We ran PBEsol on Co2Pt2Ni5 [C2/m] and found that its longitudinal speed of sound in a polycrystal is 5.500 km/s, its transverse speed of sound in a polycrystal is 2.926 km/s and its elastic Debye temperature is 430.4 K.

We ran PBEsol on Y3Lu3Ru4Ni2 [I4/mmm] and found that its longitudinal speed of sound in a polycrystal is 4.375 km/s, its transverse speed of sound in a polycrystal is 2.315 km/s and its elastic Debye temperature is 293.1 K.

We ran PBEsol on Au2 Ca1 P2 Sr3 [Cm] (remark: doubtful: it relaxed to a cell whose proportions differ from the given one's by over 8%) and found that its longitudinal speed of sound in a polycrystal is 3.259 km/s, its transverse speed of sound in a polycrystal is 1.740 km/s and its elastic Debye temperature is 187.8 K.

When C1 Ga2 Nb3 [P4$_{1}$32] is calculated with PBEsol, the longitudinal speed of sound in a polycrystal is 6.516 km/s, the transverse speed of sound in a polycrystal is 3.654 km/s and the elastic Debye temperature is 498.0 K.

We ran r²SCAN on Ga6AsN5 [P31m] and found that its longitudinal speed of sound in a polycrystal is 6.862 km/s, its transverse speed of sound in a polycrystal is 3.918 km/s and its elastic Debye temperature is 552.4 K.

We ran PBEsol on C1 Hf4 O2 Zr2 [C2/m] and found that its longitudinal speed of sound in a polycrystal is 5.019 km/s, its transverse speed of sound in a polycrystal is 2.647 km/s and its elastic Debye temperature is 353.9 K.

When Co1 Ni1 Ru1 [I4mm] is calculated with PBEsol, the longitudinal speed of sound in a polycrystal is 6.518 km/s, the transverse speed of sound in a polycrystal is 3.660 km/s and the elastic Debye temperature is 539.4 K.

We ran r²SCAN on Co3 Cu1 [Pmmn] and found that its longitudinal speed of sound in a polycrystal is 5.875 km/s, its transverse speed of sound in a polycrystal is 3.046 km/s and its elastic Debye temperature is 457.3 K.

We ran MACE-MPA-0 (machine-learned potential) on C1 Hf2 Ru6 [Fm$\bar{3}$m] and found that its longitudinal speed of sound in a polycrystal is 5.397 km/s, its transverse speed of sound in a polycrystal is 2.682 km/s and its elastic Debye temperature is 368.6 K.

When Fe5Sn [C2/m] is calculated with PBEsol, the longitudinal speed of sound in a polycrystal is 5.560 km/s, the transverse speed of sound in a polycrystal is 2.919 km/s and the elastic Debye temperature is 419.5 K.

When Al4 Cd1 Mn1 O8 [F$\bar{4}$3m] is calculated with r²SCAN, the longitudinal speed of sound in a polycrystal is 8.036 km/s, the transverse speed of sound in a polycrystal is 4.042 km/s and the elastic Debye temperature is 622.5 K.

We ran PBEsol+D3(BJ) on Cd1 K2 P2 Rb2 [R3m] and found that its longitudinal speed of sound in a polycrystal is 3.394 km/s, its transverse speed of sound in a polycrystal is 1.768 km/s and its elastic Debye temperature is 180.1 K.

We ran r²SCAN on In3 O6 Sn2 Ti1 [C2/m] and found that its longitudinal speed of sound in a polycrystal is 5.191 km/s, its transverse speed of sound in a polycrystal is 2.551 km/s and its elastic Debye temperature is 344.4 K.

We ran MACE-MPA-0 (machine-learned potential) on Ni1 Si2 [Fm$\bar{3}$m] and found that its longitudinal speed of sound in a polycrystal is 6.984 km/s, its transverse speed of sound in a polycrystal is 3.250 km/s and its elastic Debye temperature is 458.0 K.

We ran PBEsol on Gd1 Ni4 Si1 [Cmmm] and found that its longitudinal speed of sound in a polycrystal is 5.554 km/s, its transverse speed of sound in a polycrystal is 2.952 km/s and its elastic Debye temperature is 415.2 K.

When Y4BSeS2 [Cmmm] is calculated with HSE06, the longitudinal speed of sound in a polycrystal is 5.894 km/s, the transverse speed of sound in a polycrystal is 3.570 km/s and the elastic Debye temperature is 422.9 K.

When Ag1 Ca2 In1 [Fm$\bar{3}$m] is calculated with MACE-MPA-0 (machine-learned potential), the longitudinal speed of sound in a polycrystal is 3.412 km/s, the transverse speed of sound in a polycrystal is 1.894 km/s and the elastic Debye temperature is 207.1 K.

We ran PBEsol on InAlGa2As2Sb2 [Cm] and found that its longitudinal speed of sound in a polycrystal is 4.308 km/s, its transverse speed of sound in a polycrystal is 2.407 km/s and its elastic Debye temperature is 266.0 K.

When antiperovskite Sr3SnO [Pm-3m] is calculated with AM05, the longitudinal speed of sound in a polycrystal is 4.438 km/s, the transverse speed of sound in a polycrystal is 2.768 km/s and the elastic Debye temperature is 303.6 K.

When Au1 Cr1 Te2 [R$\bar{3}$m] is calculated with PBEsol, the longitudinal speed of sound in a polycrystal is 3.002 km/s, the transverse speed of sound in a polycrystal is 1.375 km/s and the elastic Debye temperature is 154.1 K.

When Mo2WMn6Si3 [C2/m] is calculated with PBEsol, the longitudinal speed of sound in a polycrystal is 7.042 km/s, the transverse speed of sound in a polycrystal is 3.792 km/s and the elastic Debye temperature is 554.0 K.

We ran PBEsol on Rh1 Sb1 Zr1 [F$\bar{4}$3m] and found that its longitudinal speed of sound in a polycrystal is 5.330 km/s, its transverse speed of sound in a polycrystal is 2.830 km/s and its elastic Debye temperature is 344.8 K.

We ran SevenNet-l3i5 (machine-learned potential) on Ac1 O6 Os1 Rb2 [Fm$\bar{3}$m] and found that its longitudinal speed of sound in a polycrystal is 4.781 km/s, its transverse speed of sound in a polycrystal is 2.607 km/s and its elastic Debye temperature is 337.4 K.

When Al1 B1 In1 P3 [Imm2] is calculated with r²SCAN, the longitudinal speed of sound in a polycrystal is 6.828 km/s, the transverse speed of sound in a polycrystal is 3.874 km/s and the elastic Debye temperature is 481.7 K.

When Al3 In1 P3 Sb1 [Pm] is calculated with PBEsol, the longitudinal speed of sound in a polycrystal is 5.728 km/s, the transverse speed of sound in a polycrystal is 3.159 km/s and the elastic Debye temperature is 365.2 K.

When Bi1 Cu2 Sb1 Sr2 [C2/m] is calculated with PBEsol, the longitudinal speed of sound in a polycrystal is 3.747 km/s, the transverse speed of sound in a polycrystal is 2.219 km/s and the elastic Debye temperature is 247.2 K.

We ran PBEsol on MnFeGe [Pmmn] and found that its longitudinal speed of sound in a polycrystal is 5.384 km/s, its transverse speed of sound in a polycrystal is 2.594 km/s and its elastic Debye temperature is 373.0 K.

When Nb1 O4 V1 [Pmma] is calculated with PBEsol, the longitudinal speed of sound in a polycrystal is 6.799 km/s, the transverse speed of sound in a polycrystal is 2.872 km/s and the elastic Debye temperature is 371.9 K.

We ran PBEsol on Al4 Ba1 O8 Pb1 [Pm] and found that its longitudinal speed of sound in a polycrystal is 5.209 km/s, its transverse speed of sound in a polycrystal is 2.863 km/s and its elastic Debye temperature is 389.5 K.

We ran PBEsol on WMn2Ga [P4/mmm] and found that its longitudinal speed of sound in a polycrystal is 5.808 km/s, its transverse speed of sound in a polycrystal is 3.178 km/s and its elastic Debye temperature is 454.4 K.

When Fe3 N1 Ni1 [Pm$\bar{3}$m] is calculated with PET-OMat-S (machine-learned potential), the longitudinal speed of sound in a polycrystal is 4.987 km/s, the transverse speed of sound in a polycrystal is 2.386 km/s and the elastic Debye temperature is 362.4 K.

We ran PBEsol on Zr2Ti4TaMoGe4 [I4mm] and found that its longitudinal speed of sound in a polycrystal is 5.531 km/s, its transverse speed of sound in a polycrystal is 2.817 km/s and its elastic Debye temperature is 369.6 K.